DFT-r2SCAN predicts that near-interface N vacancy in Al₂SiO₅/GaN(0001) (at a depth of 1.5 Å in GaN, measured from interface 1 between its Ga face (0001) and Al₂SiO₅) (remark: one site in one model; one charge is only metastable; the defect moves or rebonds away from this site; the same calculation in HSE06 missed its lab check) has a trap energy E_T − E_V for the +1/0 transition, with respect to the GaN valence band of 2.75 eV and a trap energy E_T − E_V for the +1/-1 transition, with respect to the GaN valence band of 2.47 eV.
HISS predicts that a Ga dangling bond with three N back-bonds and added OH near the SiO₂ interface on the polar faces of GaN (at a depth of 0.6 Å in GaN, measured from interface 1 between its Ga face (0001) and SiO₂) (remark: one site in one model; a metastable level in HSE06; a lower structure may be missing; the passivant also bonds to other atoms; the same calculation in HSE06 missed its lab check) has a trap energy E_T − E_V for the +1/0 transition, with respect to the GaN valence band of 0.49 eV.
HISS predicts that Se replacing a dangling-bond N atom whose three back-bonds go to Ga, near the Si₃N₄/GaN interface on the polar faces of GaN (at a depth of 1.0 Å in GaN, measured from interface 2 between its N face (0001̄) and Si₃N₄) (remark: one site in one model; the same calculation in HSE06 missed its lab check) has a trap energy E_T − E_V for the +2/+1 transition, with respect to the GaN valence band of 1.04 eV and a trap energy E_T − E_V for the +1/0 transition, with respect to the GaN valence band of 1.35 eV.
TASK gives the C_Ga substitutional defect near the Al₂O₃/GaN(0001) interface (at a depth of 3.3 Å in GaN, measured from interface 1 between its Ga face (0001) and Al₂O₃) (remark: one site in one model; the same calculation in HSE06 missed its lab check) a trap energy E_T − E_V for the +1/-1 transition, with respect to the GaN valence band of 2.86 eV.